DFT results

Compound	System	Functional	Remark	Result
thermal ALD of RuAl on Al-terminated RuAl(100) from Ru(tmm)(CO)3, then Al(CH3CH(CH2)CH3)3	doses: 10 Pa for 2 s then 100 Pa for 10 s, with 5 s purges, tmm: trimethylenemethane	a mean-field microkinetic model on r2SCAN+rVV10//rev-vdW-DF2 (worse than guessing on published processes)	this model missed its lab check; growth from the precursor alone may be false; the model has no sink for the precursor's carbon, so any that stays limits growth; the cycles deposit an excess of the co-reactant's metal, with solid Al2O3 favoured; the co-reactant alone keeps depositing its own metal	net Al growth per cycle (300 °C) 1600 atoms/nm²; net Ru growth per cycle (300 °C) 0.00 atoms/nm²; net Al growth per cycle (400 °C) 270000 atoms/nm²; net Ru growth per cycle (400 °C) 0.082 atoms/nm²
thermal ALD of IrAl on Al/Ir-terminated IrAl(110) from Ir(acac)(CO)2, then Al(C2H5)3	doses: 10 Pa for 2 s then 100 Pa for 10 s, with 5 s purges, acac: acetylacetonate	a mean-field microkinetic model on rev-vdW-DF2 (worse than guessing on published processes)	this model missed its lab check; growth from the precursor alone may be false; the model has no sink for the precursor's carbon, so any that stays limits growth; no growth of IrAl, with solid Al2O3 favoured; that may be false, as this functional puts deposition too far uphill; not yet steady	net Al growth per cycle (100 °C) 0.00 atoms/nm²; net Ir growth per cycle (100 °C) 0.0097 atoms/nm²; net Al growth per cycle (200 °C) 0.00 atoms/nm²; net Ir growth per cycle (200 °C) 0.00 atoms/nm²; net Al growth per cycle (300 °C) 0.0075 atoms/nm²; net Ir growth per cycle (300 °C) 0.00 atoms/nm²
thermal TiAl ALD with the precursor TiF4 followed by the co-reactant AlH(CH3)2 on aluminum-terminated γ-phase TiAl(110)	doses: 10 Pa for 2 s then 100 Pa for 10 s, with 5 s purges	a mean-field microkinetic model on optB88-vdW//rev-vdW-DF2 (worse than guessing on published processes)	this model missed its lab check; some by-products' volatility is assumed; saturation is unsure, as dense layers rebuild the surface; self-limited growth, off the film's composition, with solid TiC favoured	net Al growth per cycle (200 °C) 4.2 atoms/nm²; net Ti growth per cycle (200 °C) 2.8 atoms/nm²
thermal ALD of Al3Ti on Al-terminated Al3Ti(110) from Ti(N(CH3)2)2Cl2, then Al(CH3)3, then H2	doses: 10 Pa for 2 s then 100 Pa for 10 s then 100 Pa for 10 s, with 5 s purges	a mean-field microkinetic model on RPBE//rev-vdW-DF2 (worse than guessing on published processes)	this model missed its lab check; growth from the precursor alone may be false; the model has no sink for the precursor's carbon, so any that stays limits growth; saturation is unsure, as dense layers rebuild the surface; no growth of Al3Ti; that may be false, as this functional puts deposition too far uphill	net Al growth per cycle (100 °C) 0.00 atoms/nm²; net Ti growth per cycle (100 °C) 0.00 atoms/nm²
thermal ALD of CuAl2 on Al-terminated θ-CuAl2(001) from Cu(hfac)(vtms), then AlCl3, then H2	doses: 10 Pa for 2 s then 100 Pa for 10 s then 100 Pa for 10 s, with 5 s purges, hfac: hexafluoroacetylacetonate, vtms: vinyltrimethylsilane, SiC5H12	a mean-field microkinetic model on r2SCAN+rVV10//rev-vdW-DF2 (worse than guessing on published processes)	this model missed its lab check; the model has no sink for the precursor's carbon, so any that stays limits growth; saturation is unsure, as dense layers rebuild the surface; no growth of CuAl2, with solid C favoured; that may be false, as this functional puts deposition too far uphill	net Al growth per cycle (200 °C) 0.00 atoms/nm²; net Cu growth per cycle (200 °C) 0.00 atoms/nm²
thermally activated (plasma-free) ALD of Al3Ta on Al3Ta(110) with Al termination, exposures in the order TaI5, Al(CH3)2Cl, H2	doses: 10 Pa for 2 s then 100 Pa for 10 s then 100 Pa for 10 s, with 5 s purges	a mean-field microkinetic model on r2SCAN+rVV10//rev-vdW-DF2 (worse than guessing on published processes)	this model missed its lab check; growth from the precursor alone may be false; saturation is unsure, as dense layers rebuild the surface; the cycles deposit an excess of the co-reactant's metal, off the film's composition, with solid C favoured; the amount may depend on the film's assumed reach; the co-reactant alone keeps depositing its own metal	net Al growth per cycle (400 °C) 110 atoms/nm²; net Ta growth per cycle (400 °C) 5.2 atoms/nm²
thermal ALD of CoAl on Al/Co-terminated CoAl(110) from Co(Me-amd)2, then Al(CH3)3	doses: 10 Pa for 2 s then 100 Pa for 10 s, with 5 s purges, Me-amd: N,N'-dimethylacetamidinate	a mean-field microkinetic model on rev-vdW-DF2 (worse than guessing on published processes)	this model missed its lab check; the model has no sink for the precursor's carbon, so any that stays limits growth; no growth of CoAl, with solid C favoured; that may be false, as this functional puts deposition too far uphill	net Al growth per cycle (100 °C) 0.00 atoms/nm²; net Co growth per cycle (100 °C) 0.00 atoms/nm²
thermal ALD of RhAl on Al/Rh-terminated RhAl(110) from RhF6, then AlI3, then H2	doses: 10 Pa for 2 s then 100 Pa for 10 s then 100 Pa for 10 s, with 5 s purges	a mean-field microkinetic model on r2SCAN+rVV10//rev-vdW-DF2 (worse than guessing on published processes)	this model missed its lab check; saturation is unsure, as dense layers rebuild the surface; self-limited growth	net Al growth per cycle (300 °C) 2.2 atoms/nm²; net Rh growth per cycle (300 °C) 2.2 atoms/nm²; net Al growth per cycle (400 °C) 2.6 atoms/nm²; net Rh growth per cycle (400 °C) 2.6 atoms/nm²
NiAl-on-NiAl(110) thermal ALD (Al/Ni-terminated starting surface, NiCl2 pulse, then Al(CH3)2Cl pulse, then H2 pulse)	doses: 10 Pa for 2 s then 100 Pa for 10 s then 100 Pa for 10 s, with 5 s purges	a mean-field microkinetic model on rev-vdW-DF2 (worse than guessing on published processes)	this model missed its lab check; growth from the precursor alone may be false; self-limited growth, off the film's composition; growth may be false, as a reactant would probably just condense	net Al growth per cycle (100 °C) 0.00 atoms/nm²; net Ni growth per cycle (100 °C) 2.5 atoms/nm²; net Al growth per cycle (200 °C) 0.00 atoms/nm²; net Ni growth per cycle (200 °C) 4.5 atoms/nm²
thermal ALD of Al3Sc on Al/Sc-terminated Al3Sc(111) from ScCp3, then AlH3(N(CH3)3)	doses: 10 Pa for 2 s then 100 Pa for 10 s, with 5 s purges	a mean-field microkinetic model on optB88-vdW//rev-vdW-DF2 (worse than guessing on published processes)	this model missed its lab check; the precursor already loosens a ligand as it lands; the model has no sink for the precursor's carbon, so any that stays limits growth; saturation is unsure, as dense layers rebuild the surface; the cycles deposit an excess of the co-reactant's metal, with solid AlN favoured	net Al growth per cycle (300 °C) 1.2e+07 atoms/nm²; net Sc growth per cycle (300 °C) 0.13 atoms/nm²